First-principles data

According to HISS, the cubic Mo1 Nb2 Ti1(110) surface (space group Fm-3m) (9.1 Å thick film) has a work function of 4.55 eV.